GGA-PBEsol run on AsFe2NSr(100) surface (space group #63), 5.8 Å film finished: average nearest-neighbour interatomic distance = 2.032 Å, slab thickness d between the centres of the outermost atoms = 3.981 Å, shortest interatomic distance = 1.685 Å